Simulation summary

## Al₂InScN₄ [C2/m], (001)-plane biaxial strain: -1%
DFT (r2SCAN) results
V/N: 10.0 A^3/atom

## Mg3ZnO4 [Pmmm], -1.2% biaxial strain in the (001) plane
vdW-DF2 results
V/N: 10.0 A^3/atom

## AlIn₄Sb₅ [R3m]
DFT (r2SCAN) results
V/N: 34.0 A^3/atom

## LiNaS [P4/nmm]
hybrid DFT (HSE06) results
V/N: 17.5 A^3/atom